| Formula | Space group | Case | observed | Method | Work function Φ [eV] |
|---|---|---|---|---|---|
| Heusler Rh2MnSn (221) surface | - | - | - | DFT (r2SCAN) | 4.26 |
| Sr2Cu2Al (110) surface | Immm, No. 71 | - | - | DFT (r2SCAN) | 2.22 |
| Pt11Ge6 | C222 | (031) surface | - | DFT (r2SCAN) | 5.08 |
| V3N2 (01-12) surface | R-3c, No. 167 | - | - | DFT (r2SCAN) | 3.41 |
| NbWB (131) surface | Fmmm, No. 69 | - | - | DFT (r2SCAN) | 4.51 |
| TaCo3 (20-21) surface | P63/mmc, No. 194 | - | - | DFT (r2SCAN) | 4.64 |
| NiGaSn (111) surface | Cmce, No. 64 | no spin | - | DFT (r2SCAN) | 4.45 |
| corundum-type vanadium(III) oxide (11-20) surface | R-3c, No. 167 | - | V2O3 (R-3c): work function = 4.9 eV (photoemission spectroscopy) | DFT (r2SCAN) | 4.30 |
| Ta4GeC3 (01-18) surface | R-3m, No. 166 | - | - | DFT (r2SCAN) | 3.64 |
| MgVO2 (20-1) surface | P2/m, No. 10 | - | - | DFT (r2SCAN) | 3.57 |
| Hf2GeB2 (11-20) surface | P63/mmc, No. 194 | - | - | DFT (r2SCAN) | 3.31 |
| GeTe3 (10-10) surface | P-3m1, No. 164 | - | - | r2SCAN+rVV10 | 4.79 |
| Li2NbNi9Cu2Sb4 | I4/mmm | (001) surface, no spin | - | DFT (r2SCAN) | 3.64 |
| YAgSn2 | P4/mmm | (211) surface | - | DFT (r2SCAN) | 3.79 |
| RhPd3In3Ga (113) surface | P4/nmm, No. 129 | - | - | DFT (r2SCAN) | 4.49 |
| IrGe2 (110) surface | Fm-3m, No. 225 | - | - | DFT (r2SCAN) | 4.74 |
| Sc4NbGe3 (001) surface | I4/mcm, No. 140 | - | - | DFT-LDA | 3.93 |
| HfPt5Si | P4/mmm | (112) surface | - | DFT (r2SCAN) | 4.99 |
| SrPb2Bi | Cmcm | (131) surface | - | r2SCAN+rVV10 | 3.53 |
| TlSnNb2S4 (0001) surface | P-3m1, No. 164 | - | - | DFT (PBEsol) | 5.98 |
| Li2Ru4Ga3 (001) surface | I4/mmm, No. 139 | - | - | r2SCAN+rVV10 | 3.05 |
| niobium subcarbide (0001) surface | P-3m1, No. 164 | - | - | DFT (r2SCAN) | 4.62 |
| BaNi2P4 (011) surface | Immm, No. 71 | no spin | - | DFT (r2SCAN) | 2.84 |
| Co3Al2Si | P-3m1 | (10-10) surface | - | DFT (r2SCAN) | 4.60 |
| CrB-type ThRh (010) surface | - | - | - | DFT (r2SCAN) | 2.88 |
| YGe3 (021) surface | Cmcm, No. 63 | - | - | DFT (r2SCAN) | 4.49 |
| CaRh2Zn3 (21-30) surface | P6/mmm, No. 191 | - | - | DFT (PBEsol) | 3.72 |
| ScTi5N4 (111) surface | P-1, No. 2 | - | - | DFT (r2SCAN) | 3.17 |
| Ti3NbTc4 (211) surface | I4/mmm, No. 139 | - | - | DFT (r2SCAN) | 3.68 |
| Ac2NTe (001) surface | P4/nmm, No. 129 | - | - | DFT (PBEsol) | 1.64 |
| bismuth diselenide (11-20) surface | P-3m1, No. 164 | - | - | r2SCAN+rVV10 | 4.94 |
| lanthanum nickel borocarbide (213) surface | I4/mmm, No. 139 | no spin | - | DFT (r2SCAN) | 3.20 |